Within DFT-r2SCAN, neutral $\mathrm{Pd_{Ge}}$ in Ca$_3$PdIn$_3$Ge$_2$ (P31m) (periodic cell with 27 atoms) is found to have a density of states within about 0.4 eV of the Fermi level of 0.332 states/eV per atom. Within PET-OMat-S (machine-learned potential), the (001) surface plane of Au$_3$Ag$_4$ (C2/m) (t$_{film}$ = 12.5 Å) is found to have a surface energy of 0.72 J/m2. Ge substituting for P in wurtzite InP (P63mc) (1 in 18) was studied in DFT-r2SCAN, where its substitution energy equals 1.73 eV. Within DFT-PBEsol, neutral $\mathrm{Ge_{i}}$ in LaCoIrGe$_2$ (I$\bar{4}$m2) (periodic cell with 25 atoms) is found to have a density of states within about 0.4 eV of the Fermi level of 0.573 states/eV per atom.